DFT results

Cd$_2$SSe in P$\bar{4}$m2, +3% biaxial strain parallel to (110), zero out-of-plane strain by HSE06@PBE -> calculated smallest direct gap 1.304 eV
GeO$_2$Sn in Cmc2$_1$ by HSE06@PBE -> calculated smallest direct gap 2.930 eV